1. Cs2LaInI6 in P4/mmm: MACE-MPA-0 (machine-learned potential) min. optical phonon freq. at Γ (imag. as negative) -25.50 1/cm
2. ordered K0.5Na0.5TaO3 in Amm2: r²SCAN (remark: doubtful: it includes the strain energy of another functional's geometry) formation energy -2.9 eV/atom
3. MgAu2Ga in P63/mmc: SevenNet-l3i5 (machine-learned potential) formation energy -0.4 eV/atom
4. AlSe2 in P1: HSE06+D3(BJ) computed electronic band gap 2.0 eV
5. W8Re in I4/mmm: r²SCAN (remark: without LO-TO splitting) top zone-centre optical mode 207 1/cm
6. 3R delafossite YCuO2, (0001) biaxial strain, ε = +2%: HSE computed electronic band gap 3.9 eV [experimental value: unstrained YCuO2 (phase not stated): optical gap 3.5 eV]
7. Ba2HfOS3 in Immm, (001) biaxial strain, ε = +0.5%: r²SCAN elastic strain energy 0.641 meV atom⁻¹, mean in-plane stress (negative in compression) 0.976 GPa
8. MnIn2SnO6 in R3, -1.5% biaxial strain in the (10-10) plane: r²SCAN magnetic moment 0.5 μB/atom
9. Ta2RuCo3Ni2 in Cmmm: MACE-MPA-0 (machine-learned potential) G_Hill 120.6 GPa, isotropic Young's modulus in the Voigt–Reuss–Hill (VRH) scheme 310.6 GPa, Poisson's ratio ν_H in the Hill approximation 0.288, polycrystalline longitudinal sound velocity 5.738 km/s, aggregate shear-wave velocity V_S 3.130 km/s, Debye temperature Θ_D from the average sound velocity 444.6 K
10. ordered Cd0.8Zn0.2Se0.2Te0.8 in R3m: Stillinger-Weber (force field) (remark: without LO-TO splitting) top zone-centre optical mode 264 1/cm
11. Ce2NOCl in P3m1, P3m1 configuration, 50% heteroatomic pairs: GGA-PBEsol magnetic moment 0.4 μB/atom
12. CdSn3Se4 in R-3m: r²SCAN a 4.215 Å, unit-cell edge length c 81.86 Å, D_calc 6.205 g/cm^3, ⟨d_NN⟩ 2.955 Å
13. Ba2SrRhSe6 in Fm-3m: r²SCAN computed electronic band gap 0.0 eV
14. Ba2ZrPbO6 in C2/m: SevenNet-0 (machine-learned potential) cell volume per atom 16 Å³/atom
15. Ti2Ir2Zn in P4/mbm, in the Hf2Ir2Zn lattice: TM DOS near E_F (about ±0.2 eV) 0.815 states/eV per atom
16. NbNi5 in C2/m: r²SCAN formation energy -0.2 eV/atom